- gallium arsenide, interstitial Ti atom, charge state +2, S = 1, approximately C_3v symmetry: HSE06 hybrid DFT spin population summed over all As atoms 0.24 electrons, spin population summed over all Ga atoms 0.13 electrons, spin population summed over all Ti atoms 1.63 electrons